At the r²SCAN level, RuMn₃Si in P4/nmm shows a volumetric swelling on nitrogen uptake of 2.0 %, a mean binding energy of nitrogen atoms in the host's interstices of 1.53 eV, a ΔE vs. competing phases (N-filled host) of 24 meV atom⁻¹ and a magnitude of the volume change per added N atom of 2.7 Å³.